Computed values

crystal	space group	system	functional	remark	average magnitude of the atomic magnetic moments [μ_B]	largest absolute magnetic moment on any atom [μ_B]
copper	Fm-3m	randomly distributed Mo_Cu substitutional defects, 5.8 per 100 host sites, ferromagnetic initial configuration	r2SCAN on PBEsol geometries	this functional tends to overestimate metals' moments; relaxed without spin	0.01	0.58